Calculated properties

Compound & Symmetry & Case & Functional & Remark & Result \\
\hline
amorphous In-Ga-Zn oxide (In:Ga:Zn = 2:3:1) & - & O atom (bonded to 2 In and 1 Ga; 1.74 Å from the defect) at interstitial H (charge -1; as a hydroxyl; nearest metals In at 2.6 Å, Ga at 2.6 Å, In at 2.7 Å, Ga at 2.8 Å and In at 2.8 Å) & r2SCAN meta-GGA & such values missed their lab check; a learned potential made the glass; metals trap two of the electrons, and in HSE06 such forms are almost never as stable as charge +1; includes a lasting rearrangement of the glass & C_Q (e²qQ/h) of ¹⁷O 3.65 MHz; quadrupolar asymmetry parameter η$_{Q}$ 0.68 \\
OH-terminated α-cristobalite SiO$_{2}$(101), 4.9 single SiOH/nm² & - & reaction O-AlMe(OiPr)* + OH → O-Al(OH)(OiPr)* + Me (ligand's substitution by a radical; following O-H* + AlMe2(OiPr) → O-AlMe(OiPr)* + CH4; the grafted Al is bonded to one O and one OH of the surface), 1.63 nm² cell & ωB97M-V//r2SCAN+rVV10 with a CCSD(T) cluster correction & not checked against measurements; a barrierless path may exist; an electron probably moves on adsorption; the saddle may be that of another motion; the surface has already gained unpaired spins & E$_{a}$ (relative to the adsorbed state) 0.34 eV \\
surface step MoO$_{2}$Br$_{2}$* + Zn* → MoO$_{2}$Br* + ZnBr* on an Mo(110) slab carrying 14.3 preadsorbed Zn atoms per nm² & - & 1.12 nm² cell & optB88-vdW//rev-vdW-DF2 & the same calculation in rev-vdW-DF2 missed its lab check on clean surfaces' barriers; the clean surface's value is doubtful; the top lies below the separated reactants or products & ΔE$_{a}$,app (covered − clean), with gas-phase reference states 3.32 eV \\
second intermediate in the aqueous oxidation of the In-As bond of In(OH)$_{2}$(H$_{2}$O)-AsH$_{2}$ (a cluster model of InAs) by H$_{2}$O$_{2}$ & - & 1 further explicit water, etchant at 1 mol/L, multistep oxidation; at this point: with the bond whole and a new group other than water on the metal after the oxidant has split & B3LYP-D4/C-PCM & - & In–As(leaving group) distance 2.729 Å \\
SiH$_{3}$CH$_{3}$* → SiH$_{2}$CH$_{3}$* + H* on NiSi(111) (Ni/Si-terminated) with 1.9 nm⁻² of preadsorbed N,N'-dimethylacetamidinate & - & 1.54 nm² cell, Me-amd: N,N'-dimethylacetamidinate & harmonic transition-state theory on RPBE//rev-vdW-DF2 & the layer rearranges into a higher form than its reference, and a lower one may exist; the search may have missed a lower arrangement of the layer & log10(k$_{rev}$/s⁻¹) at 300 °C, per site at unit coverages 0.0 \\
Si0.5Ge0.5(100)-(2×1), with one H on each dimer atom & - & reacted Al(NMe2)3 (inserted into a surface Ge-Si bond), coverage 0.82 per nm² & r2SCAN on r2SCAN+rVV10 geometries & one random arrangement of the alloy; other products may be lower & vacuum level with the adsorbate relative to that of the adsorbate-free surface -0.35 eV \\
m-HfO$_{2}$($\bar{1}$11) fluorinated to 18.3 F atoms/nm² & - & one impact of a neutral 25 eV Ar atom, incident at 75° from the normal, on a line that passes 0.66 Å from F 1.8 Å above the top and 1.29 Å from F 1.0 Å above the top, slab at 0 K, at the moment of the greatest force on the projectile & RPBE on r2SCAN geometries & not checked against measurements; one trajectory, not a mean & potential energy relative to the slab at rest and the projectile at infinity 5.64 eV \\
initial complex of SnHCl with AlH$_{3}$ on the gas-phase ligand-exchange pathway to SnH$_{2}$ + AlH$_{2}$Cl & - & singlet & ωB97X-D3(BJ) & - & S$_{rel}$ (298 K, 1 bar, separated reactants as zero) -146.0 J/(mol K); additional inter-reactant Sn–Al bond distance 2.86 Å; Mayer bond index of the additional Sn–Al bond joining the two reactants 0.37; additional inter-reactant H–Al bond distance 1.74 Å; Mayer bond index of the additional H–Al bond joining the two reactants 0.50; total Hirshfeld charge of the reactant 1 fragment 0.05 e \\
decomposition of *CH$_{2}$CCHCCH to *CH$_{2}$CCHC and *CH over ScSi(010) terminated by both Sc and Si (lattice constants c < a < b) & - & - & harmonic transition-state theory on RPBE//rev-vdW-DF2 & - & log10 of the rate constant of the forward reaction in s⁻¹ at 200 °C 2.1; log10 of the rate constant of the forward reaction in s⁻¹ at 300 °C 4.0; log10 of the rate constant of the forward reaction in s⁻¹ at 400 °C 5.4; log10(k$_{rev}$/s⁻¹) at 300 °C, per site at unit coverages 5.6; log10 of the reaction probability per gas-surface collision at 300 °C 0.0 \\
Si & Fd$\bar{3}$m, no. 227 & interstitial nickel atom at a 90° Shockley partial dislocation, Burgers vector 1/6⟨112⟩, line along ⟨110⟩, glide plane (111), core structure: glide set, with the single-period reconstruction, one defect per 15.4 Å of line & HSE06 on r2SCAN geometries & not checked against measurements & ground-state charge of the core-segregated defect with E$_{F}$ at the middle of the band gap 0.00 e; most stable charge state in the bulk with the Fermi level at mid-gap 0.00 e \\
polar orthorhombic Hf$_{0.5}$Zr$_{0.5}$O$_{2}$ whose cation sites are 3.12% Al and 3.12% Sc, with 1.56% of the O sites vacant to compensate & - & stress-free, one quasi-random Hf15Zr15AlScO63 cell, lowest unconstrained path found for polarization reversal in 32 formula units & r2SCAN meta-GGA & not checked against measurements & polarisation switching barrier 33.0 meV per formula unit \\
reaction Ru(Me-amd)2(CO)2* → Ru(CH3NC(CH3)NCH2)(Me-amd)(CO)2* + H* on Al-terminated RuAl(100) precovered with 1.9 Me-amd per nm² & - & 1.61 nm² cell, Me-amd: N,N'-dimethylacetamidinate & r2SCAN+rVV10//rev-vdW-DF2 & the same calculation in rev-vdW-DF2 missed its lab check on clean surfaces' barriers; it binds differently on the clean surface & ΔE$_{a}$,app (covered − clean), with gas-phase reference states -0.06 eV \\